{"compound": "surface reaction CH2NC* → CHNC* + H* on the Si-terminated IrSi(011) surface (axes b < a < c)", "method": "harmonic transition-state theory on r2SCAN+rVV10//rev-vdW-DF2", "remark": "the same calculation in rev-vdW-DF2 missed its lab check on barriers", "log10(k1/s⁻¹), forward step, T = 200 °C": 3.9, "log10(k1/s⁻¹), forward step, T = 300 °C": 5.5, "log10(k1/s⁻¹), forward step, T = 400 °C": 6.6, "common logarithm of the rate constant of the back reaction in s⁻¹ per site, at 300 °C and unit coverages": 8.6}
{"compound": "MoOCl4* → MoOCl3* + Cl* on Mo(110) already carrying 10.7 × 10¹⁴ NH/cm²", "system": "1.12 nm² cell", "method": "harmonic transition-state theory on r2SCAN+rVV10//rev-vdW-DF2", "remark": "the same calculation in rev-vdW-DF2 missed its lab check on clean surfaces' barriers; the layer rearranges into a higher form than its reference, and a lower one may exist; may be too fast, as any rise to the separated fragments isn't counted", "log10(k1/s⁻¹), forward step, T = 200 °C": 7.8, "log10(k1/s⁻¹), forward step, T = 300 °C": 8.6, "log10(k1/s⁻¹), forward step, T = 400 °C": 9.2, "log10 of the probability of reaction per impinging gas molecule at 300 °C, provided the layer does not block it": 0.0}
{"compound": "decomposition of adsorbed TiI3 to adsorbed TiI2 and adsorbed I on silicon-terminated TiSi(210) (indexed with b < c < a)", "method": "harmonic transition-state theory on RPBE//rev-vdW-DF2", "log10(k1/s⁻¹), forward step, T = 200 °C": 8.2, "log10(k1/s⁻¹), forward step, T = 300 °C": 8.9, "log10(k1/s⁻¹), forward step, T = 400 °C": 9.4, "common logarithm of the rate constant of the back reaction in s⁻¹ per site, at 300 °C and unit coverages": 12.7}
{"compound": "reaction Al(N(CH3)2)2* → Al(N(CH3)2)* + N(CH3)2* on Al-terminated Al3Ta(110)", "method": "harmonic transition-state theory on RPBE//rev-vdW-DF2", "log10(k1/s⁻¹), forward step, T = 200 °C": 2.5, "log10(k1/s⁻¹), forward step, T = 300 °C": 4.4, "log10(k1/s⁻¹), forward step, T = 400 °C": 5.7, "common logarithm of the rate constant of the back reaction in s⁻¹ per site, at 300 °C and unit coverages": 9.0}
{"compound": "decomposition of adsorbed CH3C(C)C(CH)O to adsorbed CH3C(C)CO and adsorbed CH on the Ru(0001) surface", "method": "harmonic transition-state theory on optB88-vdW//rev-vdW-DF2", "remark": "the same calculation in rev-vdW-DF2 missed its lab check on barriers", "log10(k1/s⁻¹), forward step, T = 200 °C": 8.5, "log10(k1/s⁻¹), forward step, T = 300 °C": 9.3, "log10(k1/s⁻¹), forward step, T = 400 °C": 9.9, "common logarithm of the rate constant of the back reaction in s⁻¹ per site, at 300 °C and unit coverages": 4.2}
{"compound": "the reaction (Cp)* → cyclo[CCHCHCHCH]* + H* on N-terminated ε-TaN(10-11)", "method": "harmonic transition-state theory on optB88-vdW//rev-vdW-DF2", "remark": "the same calculation in rev-vdW-DF2 missed its lab check on barriers", "log10(k1/s⁻¹), forward step, T = 200 °C": 6.1, "log10(k1/s⁻¹), forward step, T = 300 °C": 7.3, "log10(k1/s⁻¹), forward step, T = 400 °C": 8.2, "common logarithm of the rate constant of the back reaction in s⁻¹ per site, at 300 °C and unit coverages": 0.2}
{"compound": "decomposition of adsorbed Ni(CH2CHCH2)2 to adsorbed Ni(CH2CHCH2) and adsorbed CH2CHCH2 on the Ni(111) surface", "method": "harmonic transition-state theory on r2SCAN+rVV10//rev-vdW-DF2", "remark": "the same calculation in rev-vdW-DF2 missed its lab check on barriers; close to its periodic image, so may depend on the cell's size; it probably has a faster way to split; DFT didn't follow the whole path", "log10(k1/s⁻¹), forward step, T = 200 °C": 9.1, "log10(k1/s⁻¹), forward step, T = 300 °C": 9.8, "log10(k1/s⁻¹), forward step, T = 400 °C": 10.3, "common logarithm of the rate constant of the back reaction in s⁻¹ per site, at 300 °C and unit coverages": 7.7, "log₁₀ of the surface reaction probability per collision from the gas phase at 300 °C": 0.0}
{"compound": "the reaction Al(acac)(CH3)2* → Al(acac)(CH3)* + CH3* on Al/Co-terminated CoAl(110)", "system": "acac: acetylacetonate", "method": "harmonic transition-state theory on optB88-vdW//rev-vdW-DF2", "remark": "the same calculation in rev-vdW-DF2 missed its lab check on barriers; the program warned about an electronic state", "log10(k1/s⁻¹), forward step, T = 200 °C": 11.5, "log10(k1/s⁻¹), forward step, T = 300 °C": 11.8, "log10(k1/s⁻¹), forward step, T = 400 °C": 12.1, "common logarithm of the rate constant of the back reaction in s⁻¹ per site, at 300 °C and unit coverages": 7.2, "log₁₀ of the surface reaction probability per collision from the gas phase at 300 °C": 0.0}
{"compound": "dissociation of adsorbed CH3I into CH3* and I* on Si-terminated CoSi2(111)", "method": "harmonic transition-state theory on rev-vdW-DF2", "remark": "this method missed its lab check on barriers", "log10(k1/s⁻¹), forward step, T = 200 °C": 5.6, "log10(k1/s⁻¹), forward step, T = 300 °C": 6.9, "log10(k1/s⁻¹), forward step, T = 400 °C": 7.8, "common logarithm of the rate constant of the back reaction in s⁻¹ per site, at 300 °C and unit coverages": -5.6, "log₁₀ of the surface reaction probability per collision from the gas phase at 300 °C": -4.7}
{"compound": "decomposition of surface-bound Nb(CH3)3Cl to surface-bound Nb(CH3)2Cl and CH3 on silicon-terminated NbSi2(10-12)", "method": "harmonic transition-state theory on RPBE//rev-vdW-DF2", "remark": "the path may rise further; the barrier may be too low, as DFT didn't follow the whole path; only an estimate, as no saddle converged", "log10(k1/s⁻¹), forward step, T = 200 °C": 12.1, "log10(k1/s⁻¹), forward step, T = 300 °C": 12.2, "log10(k1/s⁻¹), forward step, T = 400 °C": 12.2}
{"compound": "H loss from cyclo[CH2CHCHCHCHCHCHCH]* to the surface, giving cyclo[CCHCH2CHCHCHCHCH]* + H*, on Cu(111)", "method": "harmonic transition-state theory on optB88-vdW//rev-vdW-DF2", "remark": "the same calculation in rev-vdW-DF2 missed its lab check on barriers", "log10(k1/s⁻¹), forward step, T = 200 °C": -1.6, "log10(k1/s⁻¹), forward step, T = 300 °C": 1.1, "log10(k1/s⁻¹), forward step, T = 400 °C": 2.9, "common logarithm of the rate constant of the back reaction in s⁻¹ per site, at 300 °C and unit coverages": 7.7}
{"compound": "*RhO(CH2CHCHCH2) → *Rh(CH2CHCHCH2) + *O over Rh(211)", "method": "harmonic transition-state theory on rev-vdW-DF2", "remark": "this method missed its lab check on barriers", "log10(k1/s⁻¹), forward step, T = 200 °C": 10.2, "log10(k1/s⁻¹), forward step, T = 300 °C": 10.8, "log10(k1/s⁻¹), forward step, T = 400 °C": 11.2, "common logarithm of the rate constant of the back reaction in s⁻¹ per site, at 300 °C and unit coverages": 8.3}
{"compound": "reaction C2* → 2 C* on Ru/Si-terminated CsCl-type RuSi(110)", "method": "harmonic transition-state theory on r2SCAN+rVV10//rev-vdW-DF2", "remark": "the same calculation in rev-vdW-DF2 missed its lab check on barriers; the surface itself rearranges; only an estimate, as no saddle converged", "log10(k1/s⁻¹), forward step, T = 200 °C": -0.5, "log10(k1/s⁻¹), forward step, T = 300 °C": 1.9, "log10(k1/s⁻¹), forward step, T = 400 °C": 3.5, "common logarithm of the rate constant of the back reaction in s⁻¹ per site, at 300 °C and unit coverages": 0.6}
{"compound": "reaction Mo((CH3)3CN)2(N(CH3)2)(NH)* → Mo((CH3)3CN)2(NH)* + N(CH3)2* on Mo/N-terminated β-Mo2N(001)", "method": "harmonic transition-state theory on optB88-vdW//rev-vdW-DF2", "remark": "the same calculation in rev-vdW-DF2 missed its lab check on barriers; the program warned about an electronic state", "log10(k1/s⁻¹), forward step, T = 200 °C": 4.5, "log10(k1/s⁻¹), forward step, T = 300 °C": 6.1, "log10(k1/s⁻¹), forward step, T = 400 °C": 7.2, "common logarithm of the rate constant of the back reaction in s⁻¹ per site, at 300 °C and unit coverages": 8.4}
{"compound": "*N2H4 → *NH2NH + *H over Ir(111)", "method": "harmonic transition-state theory on optB88-vdW//rev-vdW-DF2", "remark": "the same calculation in rev-vdW-DF2 missed its lab check on barriers", "log10(k1/s⁻¹), forward step, T = 200 °C": 6.9, "log10(k1/s⁻¹), forward step, T = 300 °C": 7.9, "log10(k1/s⁻¹), forward step, T = 400 °C": 8.6, "common logarithm of the rate constant of the back reaction in s⁻¹ per site, at 300 °C and unit coverages": 4.7, "log₁₀ of the surface reaction probability per collision from the gas phase at 300 °C": 0.0}
{"compound": "reaction Ni(acac)2* → Ni(acac)* + acac* on Al/Ni-terminated NiAl(110) precovered with 12.2 Al per nm²", "system": "1.64 nm² cell, acac: acetylacetonate", "method": "harmonic transition-state theory on RPBE//rev-vdW-DF2", "remark": "an adsorbed state may be short-lived; the barrier may be far too high, as the path may not begin at the reactant's lowest pose; the saddle has no imaginary mode on a rigid slab; the saddle is mainly another motion than the bond's breaking; may be too fast, as any rise to the separated fragments isn't counted", "log10(k1/s⁻¹), forward step, T = 200 °C": 13.0, "log10(k1/s⁻¹), forward step, T = 300 °C": 13.1, "log10(k1/s⁻¹), forward step, T = 400 °C": 13.1}
{"compound": "the reaction SiH4* → SiH3* + H* on Si-terminated tetragonal MoSi2(112) precovered with 7.3 O per nm²", "system": "1.24 nm² cell", "method": "harmonic transition-state theory on optB88-vdW//rev-vdW-DF2", "remark": "the same calculation in rev-vdW-DF2 missed its lab check on clean surfaces' barriers; the surface itself rearranges; the layer rearranges into a lower form than its reference; the layer has a lower arrangement that the search missed; counts from the reactant's rearranged layer; may include a further rebuilding of the surface", "log10(k1/s⁻¹), forward step, T = 200 °C": 4.7, "log10(k1/s⁻¹), forward step, T = 300 °C": 5.9, "log10(k1/s⁻¹), forward step, T = 400 °C": 6.7, "common logarithm of the rate constant of the back reaction in s⁻¹ per site, at 300 °C and unit coverages": -3.5}
{"compound": "the reaction Al(C2H5)(Cp)* → Al(C2H5)* + (Cp)* on Al-terminated Al3Ti(110)", "method": "harmonic transition-state theory on rev-vdW-DF2", "remark": "this method missed its lab check on barriers; the saddle has no imaginary mode on a rigid slab", "log10(k1/s⁻¹), forward step, T = 200 °C": 10.4, "log10(k1/s⁻¹), forward step, T = 300 °C": 10.8, "log10(k1/s⁻¹), forward step, T = 400 °C": 11.0, "common logarithm of the rate constant of the back reaction in s⁻¹ per site, at 300 °C and unit coverages": 9.1}
{"compound": "AlHCl2(a) → AlCl2(a) + H(a) on the Al-terminated (001) face of θ-CuAl2", "method": "harmonic transition-state theory on rev-vdW-DF2", "remark": "this method missed its lab check on barriers", "log10(k1/s⁻¹), forward step, T = 200 °C": 8.9, "log10(k1/s⁻¹), forward step, T = 300 °C": 9.6, "log10(k1/s⁻¹), forward step, T = 400 °C": 10.2, "common logarithm of the rate constant of the back reaction in s⁻¹ per site, at 300 °C and unit coverages": 10.6, "log₁₀ of the surface reaction probability per collision from the gas phase at 300 °C": 0.0}
{"compound": "dissociation of adsorbed CH3CHNCH3 into CH3CNCH3* and H* on Al-terminated RuAl(100)", "method": "harmonic transition-state theory on RPBE//rev-vdW-DF2", "log10(k1/s⁻¹), forward step, T = 200 °C": 10.8, "log10(k1/s⁻¹), forward step, T = 300 °C": 11.3, "log10(k1/s⁻¹), forward step, T = 400 °C": 11.6, "common logarithm of the rate constant of the back reaction in s⁻¹ per site, at 300 °C and unit coverages": 7.4, "log₁₀ of the surface reaction probability per collision from the gas phase at 300 °C": -2.7}
{"compound": "reaction Ti(CH3CH(CH3)O)(NH3)* → Ti(CH3CH(CH3)OH)(NH2)* on N/Ti-terminated TiN(100)", "method": "harmonic transition-state theory on rev-vdW-DF2", "remark": "this method missed its lab check on barriers; a reactant or product has no intact minimum", "log10(k1/s⁻¹), forward step, T = 200 °C": -0.4, "log10(k1/s⁻¹), forward step, T = 300 °C": 1.7, "log10(k1/s⁻¹), forward step, T = 400 °C": 3.3}